First-principles data

monoclinic Cs₇BaPd₁₂S₁₆ (001) surface in Cm, slab: large
functional: RPBE
remark: relaxed again to a c axis 10% longer than its try's
E_ads of OOH (RPBE): 4.50 eV

orthorhombic Cu₄As₇TeO₂₄ (110) surface in Pmm2
functional: RPBE
remark: relaxed again into space group Pm, with a volume 26% larger than its try's
E_ads of OOH (RPBE): 3.56 eV

trigonal PdSc₂Te₂ (0001) surface in P3̄m1, slab: large
functional: RPBE
E_ads of OOH (RPBE): 4.70 eV